r²SCAN run on Ba₃V₂O₃S₄ (space group P6₃) finished: thermal expansion coefficient along the a axis at 300 K = 16.1 ×10⁻⁶ K⁻¹, αb (300 K) = 16.1 ×10⁻⁶ K⁻¹, linear thermal expansion coefficient along the c axis at 300 K = 12.0 ×10⁻⁶ K⁻¹
r²SCAN run on BaCu₂SnSe₄ (barium copper tin selenide) (space group Ama2) finished: refractive index for polarisation parallel to the a-axis = 2.974, refractive index nb (E ∥ b) = 2.761, refractive index for light polarized along the c axis = 3.080
r²SCAN+U and HSE06 run on Y2CrVO8 (space group F222) finished: square of the largest thickness-shear coupling factor k = 1.2 %, max. e31,f (clamped film) = 0.58 C m⁻², largest energy harvesting figure of merit e31,f²/ε = 2.2 GPa
r²SCAN run on CsIO3 (space group R3m) (remark: signs depend on the cell's orientation) finished: electronic term of the EO tensor element r33 = -2.07 pm/V, electronic term of the EO tensor element r51 = -1.88 pm/V, electronic term of the EO tensor element r13 = -1.65 pm/V, electronic term of the EO tensor element r22 = 1.08 pm/V